First-principles data

ZrCp(NMe2)3 adsorbed on fluorinated bixbyite In2O3(111), with 3.4 bridging F per nm², associative (non-dissociative) adsorption at 0.56 nm⁻² by r2SCAN+rVV10 (remark: a bond of the surface opens) → shortest bond from adsorbate N to surface In 2.34 Å, shortest bond from adsorbate Zr to surface F 2.13 Å, largest change in Zr-N bond length on adsorption 0.257 Å, largest change in Zr-C bond length on adsorption -0.070 Å, largest change in C-N bond length on adsorption 0.041 Å